Calculated properties

With PBEsol ΔSCF on r2SCAN+rVV10 geometries, we obtain for a surface Ru atom (bonded to 9 Ru, and to Si of the adsorbate; 1.2 Å below the adsorbate-free surface's top heavy atom) beside reacted Si(nPr)Cl3 (split into C3H7ClSi (on O and Ru) and 2 × Cl (on Ru)) on Ru(0001) surface with a 1/4 ML p(2×2) oxygen adlayer in hcp hollow sites (adsorbate coverage of 0.99 per nm²) (remark: its lab check passed, but had no case like this; other products may be lower) a binding energy of the Ru 3d5/2 photoemission line (zero at the Fermi level, calibrated using one measured line) of 279.66 eV and a Ru 3d5/2 BE shift from the substrate signal of -0.33 eV.
Calculations on a surface Ru atom (bonded to 6 Al and 4 Ru, and to N of the adsorbate; 0.1 Å above the adsorbate-free surface's top heavy atom; one of 2 alike) beside intact adsorbed N2H4 on clean RuAl(110) (adsorbate coverage of 1.00 per nm²) with RPBE ΔSCF on r2SCAN+rVV10 geometries (remark: its lab check passed, but had no case like this; its calibration, in a metal, may not carry over) yield a binding energy of the Ru 3d5/2 photoemission line (zero at the Fermi level, calibrated using one measured line) of 278.90 eV.